Calculated properties

compound; space group; theory; optical dielectric constant (real part, 633 nm); imaginary permittivity ε″ at 633 nm
HfTiPd; I4mm; r2SCAN meta-GGA; -7.1; 24
Pd5AgAu4; P4/mmm, no. 123; r2SCAN meta-GGA; -7.0; 16
ThMg3Rh4; R-3m, no. 166; r2SCAN meta-GGA; 4.7; 24
Pt2Zn11; I-43m, no. 217; r2SCAN meta-GGA; -5.2; 41
Ti4CrIn3; P4/mmm, no. 123; r2SCAN meta-GGA; 4.4; 21
Ti5TaN6; C2/m; r2SCAN meta-GGA; -13; 2.8
Y3Rh3In2Sn; Amm2, no. 38; r2SCAN meta-GGA; 2.5; 13
YPt3B; P4mm, no. 99; r2SCAN meta-GGA; -0.66; 37